DFT results

amorphous InGaZnO4, O atom (bonded to 2 Ga and 2 Zn; 2.77 Å from the defect) at interstitial H (charge +1; as a hydroxyl; nearest metals Ga at 2.5 Å, Zn at 2.6 Å, Zn at 2.7 Å, In at 2.7 Å and Zn at 3.1 Å) / HSE06 on r2SCAN geometries (remark: such values missed their lab check; a learned potential made the glass) / ¹⁷O quadrupolar coupling constant C_Q: -2.22 MHz